Computed values

An O atom (neighbours Ga at 2.01 Å (which has 5 O), In at 2.16 Å (5 O), In at 2.24 Å (4 O), In at 2.34 Å (6 O); 2.62 Å from the defect) at an O vacancy (charge +2; the missing O was bonded to 2 In and 1 Ga; nearest metals In at 2.3 Å, In at 2.4 Å, Ga at 3.3 Å, In at 3.4 Å and In at 3.6 Å) in a-InGaO (In:Ga = 1:1) was studied in DFT-r2SCAN (remark: not checked against measurements; a learned potential made the glass; without the cell's charged background, about 0.2 eV higher per unit of positive charge; with the core hole its sign may differ), where its ΔE_B(O 1s, initial state) with respect to the pristine-film O average equals 1.22 eV and its O 1s binding energy shift in the initial-state approximation, relative to the same atom without the defect equals 0.66 eV.
Within HSE06 + a hydrogenic model with r2SCAN's band mass, a Sb-on-Pb substitution in galena (PbS) (remark: spin-orbit coupling matters here, and is left out; this method missed its lab check) is found to have an E(+1/0) - E_VBM of 0.80 eV and an E_CBM - E(+1/0) of 0.00 eV.
In migration by the vacancy mechanism in TiC [Fm-3m] (on C's site, paired with a vacancy of C) was studied in DFT-r2SCAN (remark: not checked against measurements; activation energies built on it missed their lab check), where its activation energy for migration in three dimensions equals 3.12 eV and its energy of the highest solute–vacancy exchange transition state above the lowest-energy solute–vacancy pair equals 1.73 eV.
Within DFT-r2SCAN, dissolved Sn in Mo3Al [Pm-3n] (rich limits set by the pure elements or spontaneous vacancies, ignoring other compounds) (remark: this method missed its lab check; this route is in doubt) is found to have an equilibrium activation energy Q for diffusion via Mo vacancies in the Mo-rich limit, measured from its lowest-energy site of 7.90 eV and an activation energy for Mo-vacancy-mediated diffusion at equilibrium under Al-rich conditions, referenced to the most stable site of 6.19 eV.
Within DFT-r2SCAN, antipolar orthorhombic (Pbca) Hf0.5Zr0.5O2 with La on 6.25% of the cation sites, Gd on 6.25% of the cation sites and compensating vacancies on 3.12% of the O sites (stress-free, one quasi-random Hf14Zr14La2Gd2O62 cell) (remark: not checked against measurements) is found to have an energy relative to the polar orthorhombic Pca2_1 phase of 0.9 meV per formula unit.
O diffusion along the coincidence interface of Mo(110) with N-terminated wurtzite AlN(000-1) (coincidence-site match of 6:5 surface cells, θ = 19.5°, AlN strain 1.4%, -0.6%) was studied in DFT-PBEsol (remark: the same calculation in r2SCAN missed its lab check; an idealized interface), where its relative stability of substitutional O (energy above the lowest-energy O state there) equals 0.00 eV and its relative energy of interstitial O, referenced to the most stable O state there equals 0.31 eV.
Within LAK on r2SCAN geometries, ZnSe (F-43m) with Na on 6.25% of the Zn sites (1.4×10²¹ cm⁻³) (periodic array of neutral dopants, at the undoped r2SCAN lattice, no spin-orbit coupling) (remark: not checked against measurements) is found to have a computed E_g (undoped host) of 2.324 eV.
Within binary-encounter-Bethe (BEB) theory on G0W0 levels//ωB97X-D3(BJ), gaseous Mn(EtCp)(OH) (name: (ethylcyclopentadienyl)(hydroxo)manganese) (remark: not checked against measurements) is found to have a total electron impact ionisation cross-section at 8 eV of 0.0162 Å², a total electron impact ionisation cross-section at 10 eV of 0.514 Å², a total electron impact ionisation cross-section at 12 eV of 1.40 Å², a total electron impact ionisation cross-section at 15 eV of 3.73 Å², a total electron impact ionisation cross-section at 20 eV of 8.53 Å² and a total electron impact ionisation cross-section at 30 eV of 15.6 Å².
the dissociation of adsorbed BF3 into adsorbed BF2 and F on Rh(100) was studied in harmonic transition-state theory on RPBE//rev-vdW-DF2, where its log10 k_fwd (s⁻¹) at 200 °C equals -0.4, its log10 k_fwd (s⁻¹) at 300 °C equals 1.7, its log10 k_fwd (s⁻¹) at 400 °C equals 3.1, its 300 °C reverse rate constant per site at unit coverages, log10(k/s⁻¹) equals 9.8 and its log10 of the reactive uptake coefficient per gas-surface collision at T = 300 °C equals -13.9.
Within RPBE//r2SCAN+rVV10, the reaction C2H5* + H* → C2H6(g) (recombinative desorption) at two top atoms that face each other across a trough (Al-C2H5 and N-H) on otherwise pristine AlN(10-10) surface (slab area 1.23 nm² per cell) (remark: r2SCAN+rVV10 missed its lab check on barriers; the saddle covers only part of the step) is found to have a ΔE‡, largest minimum-to-saddle rise of 1.20 eV and an overall energy barrier including desorption (largest rise from any state to a subsequent one) of 1.20 eV.
Within HSE06 on r2SCAN geometries, an O atom (bonded to 2 In and 2 Ga; to 2 In and 1 Ga without the defect; 3.14 Å from the defect) at interstitial H (charge -1; as a hydroxyl; nearest metals Ga at 2.4 Å, In at 2.5 Å, In at 2.7 Å, In at 2.7 Å and In at 2.8 Å) in a-InGaO (In:Ga = 2:1) (remark: such values missed their lab check; a learned potential made the glass; metals trap two of the electrons, and in HSE06 such forms are almost never as stable as charge +1; the sign means little, as η is near 1) is found to have a ¹⁷O quadrupole coupling C_Q (eQV_zz/h) of 3.35 MHz.
An N atom (in C6H14N; bonded to 2 C, and to Al of the surface) of the adsorbed product of the step SiH3(NiPr2) → SiH3* + NiPr2* on clean Al(111) surface (areal coverage of 0.91 per square nanometer) was studied in PBEsol ΔSCF on r2SCAN+rVV10 geometries (remark: its lab check passed, but had no case like this; the product may have lower forms), where its binding energy of the N 1s photoemission line (zero at the Fermi level, calibrated using one measured line) equals 397.27 eV.
O interstitial defect near the interface between SiO2 and the underlying Si3N4 (on the a-Si3N4 side, 1.5 Å from interface 2, bonds to Si: 3 at charge +2, 2 at charge -2) was studied in DFT-HSE06 (remark: one site in one model; the defect moves or rebonds away from this site; its depth differs with its charge; this method missed its lab check; includes rebonding), where its mass-weighted displacement ΔQ between charge states 0 and -2 equals 16.2 amu^½ Å.
The band of the Mo-C stretch of C bonded to three Mo, O and Ru (one mode per cell) at the reacting site after the step Ru(dmbd)(CO)3 → Ru(dmbd)(CO)2* + CO* (dmbd = 2,3-dimethylbutadiene) on clean Mo(110) surface (supercell cross-section 1.1 nm²) was studied in rev-vdW-DF2 (remark: such values missed their lab check in r2SCAN+rVV10; the product may have lower forms), where its harmonic vibrational wavenumber ν̃ equals 465 cm^-1.
A surface Ru atom (bonded to 3 H and 9 Ru, and to Si of the adsorbate; 0.3 Å above the adsorbate-free surface's top heavy atom; one of 2 alike) beside reacted SiH2(NHtBu)2 (turned into C8H23N2Si (with H from the slab, on Ru)) on ruthenium (0001) bearing a complete H adlayer in the fcc positions (areal coverage of 0.63 per square nanometer) was studied in r2SCAN+rVV10 (remark: other products may be lower), where its minimum Ru–H bond length equals 1.66 Å, its length of the longest ruthenium–hydrogen bond equals 1.85 Å, its length of the shortest ruthenium–ruthenium bond equals 2.70 Å, its longest Ru–Ru bond equals 2.88 Å and its Ru(surface)-Si(adsorbate) bond distance equals 2.34 Å.
An Ir-on-Ge substitution in rutile GeO2 [P42/mnm] was studied in DD-RSH-CAM, where its minimum Ir–O interatomic distance in charge state +3 equals 1.88 Å, its off-center displacement of Ir (charge state +3) equals 0.04 Å, its minimum Ir–O interatomic distance in charge state +2 equals 1.86 Å, its off-center displacement of Ir (charge state +2) equals 0.00 Å, its minimum Ir–O interatomic distance in charge state +1 equals 1.92 Å and its off-center displacement of Ir (charge state +1) equals 0.01 Å.
Within r2SCAN+rVV10, an unsupported 6-cation-layer (111) slab cleaved from ferroelectric o-ZrO2 (Pca21) (polarization along c, 1×2 surface cell, positive and negative polar surfaces bearing 2 OH⁻ and 2 H⁺ respectively, Al-doped (2 on Zr sites, with 1 O vacancy, per 92 Å² cell), dopants in the surface cation layer on the negative side) (remark: not checked against measurements; includes a lasting rearrangement of the host; sensitive to the arrangement of H) is found to have a dopant-induced shift in the vacuum-level step ΔE_vac (P+ surface minus P− surface) of -0.13 eV.
An O atom (bonded to 1 In and 3 Zn; 3.10 Å from the defect) at interstitial H (charge +1; as a hydroxyl; nearest metals Zn at 2.3 Å, Zn at 2.4 Å, Zn at 2.5 Å, Zn at 2.8 Å and In at 3.3 Å) in a-InZnO (In:Zn = 1:3) was studied in HSE06 on r2SCAN geometries (remark: such values missed their lab check; a learned potential made the glass; includes a lasting rearrangement of the glass), where its ¹⁷O quadrupole coupling C_Q (eQV_zz/h) equals 2.48 MHz.
atomic N adsorbed on Sc/Si-terminated ScSi(010) (axes c < a < b) was studied in rev-vdW-DF2 (remark: a site beneath the surface is lower), where its ΔΦ_ads at an area of 1.16 nm² per adsorbate equals 0.18 eV.
Within r2SCAN+rVV10, the reaction N(surface) + H2O(g) + 1/2 H2(g) → O(surface) + NH3(g) on initially bare NbN(100) after substitution of 10.3 N/nm² by O (0.78 nm^2 surface supercell) (remark: not checked against measurements; a rebuilt layer, which a real surface needn't reach) is found to have a mean energy of reaction for building up this coverage from zero of -0.48 eV and a mean reaction energy between 7.7 nm⁻² and this coverage of -0.53 eV.
Within LAK on r2SCAN geometries, a Ga atom (bonded to 4 O; 3.95 Å from the defect) at interstitial H (charge -1; as H on metal; nearest metals Zn at 1.7 Å, Zn at 1.9 Å, Zn at 2.0 Å, Zn at 3.1 Å and Zn at 3.4 Å) in amorphous In-Ga-Zn oxide (In:Ga:Zn = 1:3:6) (remark: such values missed their lab check; a learned potential made the glass; usually not the lowest form at this charge; includes a lasting rearrangement of the glass; the sign means little, as η is near 1) is found to have a nuclear quadrupole coupling constant C_Q of ⁷¹Ga of 13.9 MHz.
Within DFT-r2SCAN, lanthanum impurity atoms dissolved in RhAl [Pm-3m] (chemical potentials bounded by the elemental phases or spontaneous vacancy formation, competing compounds not considered) (remark: this method missed its lab check; this route is in doubt) is found to have an activation energy for Al-vacancy-mediated diffusion at equilibrium under Rh-rich conditions, referenced to the most stable site of 1.66 eV and an equilibrium activation energy Q for diffusion via Al vacancies in the Al-rich limit, measured from its lowest-energy site of 3.45 eV.
Within PBEsol on HSE06 geometries, a missing N atom adjacent to a Mg-on-B substitution in hexagonal BN (at the measured lattice, charge +1, spin 1/2, about Cs symmetry, nucleus: N with 3 B at 1.44 to 1.45 Å, 2.45 Å from the atom with the most spin, mean of 2 alike) is found to have a ¹⁴N Fermi contact hyperfine constant of 4.36 MHz, a ¹⁴N anisotropic hyperfine constant b (A∥ = a + 2b) of 1.74 MHz, an e²Qq/h (¹⁴N) of 0.18 MHz and a local spin population from Voronoi analysis of 0.029 electrons.
Interstitial Fe in ferroelectric LiNbO3 [R3c] was studied in r2SCAN with HSE06 band edges (remark: a lower state may be missing; the guest may have taken a host atom's site; such peaks were too low in GaN), where its PL band maximum ħω_max for radiative capture of a VBM hole in charge state +2 equals 2.47 eV.